* Cd2SnGe2Te3Se2 (space group #156): r2SCAN meta-GGA B0 37 GPa
* MgV2F6 (space group C2/m): r2SCAN meta-GGA B0 62 GPa
* AgGaI4 (space group I-4): DFT-LDA B0 14 GPa
* HgCd7Te8 (space group #216): r2SCAN+rVV10 B0 43 GPa
* Nb9Ge2Sb (space group P-3c1): r2SCAN meta-GGA B0 180 GPa
* K4AgTe3 (space group #140): r2SCAN+rVV10 B0 25 GPa
* Cs3KSnO4 (space group #14): r2SCAN meta-GGA B0 33 GPa
* RuAsSe (space group #14): r2SCAN+rVV10 B0 155 GPa
* Ca3LaO4 (space group #214): r2SCAN meta-GGA B0 118 GPa
* Li2Be2AsP (space group #129): r2SCAN meta-GGA B0 61 GPa
* Lu3Sc4MgIr8 (space group P4/mmm): r2SCAN meta-GGA B0 170 GPa
* Hf3V4N8 (space group P63/mmc): r2SCAN meta-GGA B0 269 GPa